Simulation summary

formula & space group & system & method & remark & result \\
\hline
BiIrS & Pca2$_1$ & (100) slab, 9.2 Å slab & rVV10 & doubtful: it includes the strain energy of another functional's geometry & surface energy per unit area 1.09 J/m2 \\
MgPSe$_3$ & R-3 & - & HSE06+D3 & - & computed lowest direct bandgap 3.076 eV \\
Ca3Au2Zn9 & C2/m & neutral Zn vacancy (9-fold site), 28-atom cell & HSEsol & - & D(E) averaged from about 0.4 eV below to about 0.4 eV above E$_F$ 0.350 states/eV per atom \\
AlCu$_3$ & P3m1 & (11-20) slab, 6.6 Å slab & r2SCAN & - & computed energy gap 0.00 eV \\
Ir$_2$PdSi$_2$ & P4/mbm & neutral vacancy on the palladium sublattice (V$_\text{Pd}$), 40-site supercell, all Δμ = 0 relative to the elemental phases & r2SCAN & - & ΔE$_f$ 0.61 eV \\
As$_3$BiLa$_6$Te$_2$ & P-1 & potassium on the lanthanum site (K$_\text{La}$) (next to 3 As, 2 Bi and 1 Te), substituted fraction x = 1/18 & r2SCAN & - & D(E) averaged from about 0.4 eV below to about 0.4 eV above E$_F$ 0.302 states/eV per atom \\
MoN & P3m1 & antimony on the molybdenum site (Sb$_\text{Mo}$), substituted fraction x = 1/18 & PBEsol & - & substitutional energy 4.16 eV \\
AuSbTe & C2/c & (110) slab, 8.4 Å slab & r2SCAN+rVV10+SOC & doubtful: it includes the strain energy of another functional's geometry & surface energy per unit area 0.35 J/m2 \\
Cd$_3$Se$_3$TeZn & Pmm2 & neutral vacancy on the selenium sublattice (V$_\text{Se}$) (site 1 of 3), supercell size: 32 atoms & r2SCAN & - & mean radial displacement of the defect's first coordination shell (positive outward) -0.252 Å; maximum change in position of a host atom 0.773 Å \\
ZrRuPdGa & I-4m2 & (100) surface, 4.2 Å film & PBEsol & - & surface energy per unit area 1.82 J/m2 \\
Ag$_2$F$_8$PdSn & P-1 & (110) slab, 3.7 Å slab & vdW-DF2 & doubtful: it includes the strain energy of another functional's geometry & surface energy per unit area 0.14 J/m2 \\
Rh4Ni & I4/m & (100) surface, 8.8 Å film & r2SCAN & - & surface energy per unit area 2.84 J/m2 \\
NbMoS2Se2 & P-6m2 & neutral S-on-Mo antisite, 24-atom cell, from the pure elements & rev-vdW-DF2 & - & ΔE$_f$ 4.33 eV \\
CoFe$_2$Mn$_2$ & Fmmm & - & HSE06 & doubtful: it includes the strain energy of another functional's geometry & formation energy from the elements 0.46 eV per atom \\
AuCu5Sn3Bi3 & P3m1 & neutral Sn-on-Cu antisite (site 5 of 5), 36-atom cell & PBEsol & - & D(E) averaged from about 0.4 eV below to about 0.4 eV above E$_F$ 0.371 states/eV per atom \\
CaLa2Zn & P4mm & (110) surface, 7.7 Å film & rev-vdW-DF2 & - & D(E) averaged from about 0.2 eV below to about 0.2 eV above E$_F$ 1.163 states/eV per atom \\
Cd$_2$S$_2$Se$_3$Zn$_3$ & R3m & (11-20) slab, 6.0 Å slab & r2SCAN & - & EA 3.74 eV \\
CHf$_3$N$_4$Zr$_2$ & I4/mmm & (110) slab, 9.1 Å slab & PET-OMAD-S (machine-learned potential) & - & surface energy per unit area 1.48 J/m2 \\
BaGaPd$_2$ & R-3m & - & r2SCAN & - & atomic volume 23.6 A^3/atom \\
AgAl & P6$_3$/m & (0001) slab, 9.4 Å slab & AM05 & doubtful: it includes the strain energy of another functional's geometry & surface energy per unit area 0.89 J/m2 \\
EuCdPb & P63mc & (11-20) surface, 5.0 Å film & HSE06 & doubtful: it includes the strain energy of another functional's geometry & surface energy per unit area 0.72 J/m2 \\
Au$_2$FePd$_5$ & I4/mmm & chromium on the iron site (Cr$_\text{Fe}$), substituted fraction x = 1/4 & r2SCAN & doubtful & total spin magnetic moment of the cell 0.175 μ_B \\
Ge$_6$Nb$_2$Ti & C222 & - & SG4 & - & formation energy from the elements -0.56 eV per atom \\
Heusler Co$_2$FeGe & Fm-3m & titanium on the iron site (Ti$_\text{Fe}$), substituted fraction x = 1/8 & PBEsol & - & substitutional energy -1.20 eV \\